Computed values

Q: What does LDA give for the (100) surface of Sc3Ir2Cu (Cmmm) (6.8 Å film)?
A: The work function φ is 3.60 eV.